## PdTe2 (P-3m1), Se substituting for Te, 1 in 36
r2SCAN+SOC results
remark: doubtful: it includes the strain energy of another functional's geometry
substitution energy: 0.10 eV